Computed values

monoclinic intermetallic Au4Ag3In2 (No. 12); DFT-PBEsol; incompressibility 127 GPa
rhombohedral intermetallic Cu5Al2 (No. 166); MACE-MPA-0 (machine-learned potential); incompressibility 115 GPa
cubic intermetallic RhAuCuZn (No. 216); DFT-PBEsol; incompressibility 188 GPa
hexagonal Cr4AuGeC2 (No. 187); MACE-MPA-0 (machine-learned potential); incompressibility 158 GPa
orthorhombic gadolinium palladium silicide (GdPd2Si) (No. 62); DFT-r2SCAN; incompressibility 132 GPa
Sr2GdO4 (Pbam); MACE-MPA-0 (machine-learned potential); incompressibility 87 GPa
Ta5Ru6Ni (Immm); DFT-PBEsol; incompressibility 266 GPa
orthorhombic intermetallic Sc3Hf2ZrIr6 (No. 65); PET-OMat-S (machine-learned potential); incompressibility 168 GPa
monoclinic Rh2BiPS2 (No. 4); MACE-MPA-0+D3(BJ) (machine-learned potential); incompressibility 148 GPa
orthorhombic intermetallic Co3NiCu3 (No. 44); DFT-PBEsol; incompressibility 203 GPa
tetragonal Ti2IrCo2PtAl2 (No. 115); DFT-PBEsol; incompressibility 203 GPa
monoclinic intermetallic Sr2Cu2Zn (No. 12); MACE-MPA-0 (machine-learned potential); incompressibility 28 GPa
rhombohedral ordered In0.8Ga0.2As (No. 160); PET-OMAD-S (machine-learned potential); incompressibility 53 GPa
orthorhombic Y4BSe2S (No. 65); DFT-PBEsol; incompressibility 86 GPa
orthorhombic intermetallic ZrPt6Zn5 (No. 65); DFT-PBEsol; incompressibility 199 GPa
orthorhombic Ga3Al2P3Sb2 (No. 44); DFT-PBEsol; incompressibility 70 GPa
cubic ordered Li2Te0.75S0.25 (No. 221); PET-OMat-S (machine-learned potential); incompressibility 30 GPa
tetragonal ordered Mg0.5Zn0.5Hf2 (No. 123); MACE-MPA-0 (machine-learned potential); incompressibility 93 GPa
tetragonal intermetallic Ba5Sr4 (No. 139); DFT-PBEsol; incompressibility 11 GPa
monoclinic intermetallic Pt3Sn4 (No. 12); PET-OMat-S (machine-learned potential); incompressibility 95 GPa
orthorhombic ZnSi2O5 (No. 63); MACE-MPA-0+D3(BJ) (machine-learned potential); incompressibility 185 GPa
monoclinic Zn2Ge2P3As (No. 5); DFT-r2SCAN; incompressibility 82 GPa
Ta2Mo2WCrN6 (Cm); PET-OMat-S (machine-learned potential); incompressibility 335 GPa
monoclinic Nb2TiVS5O3 (No. 8); SevenNet-l3i5 (machine-learned potential); incompressibility 38 GPa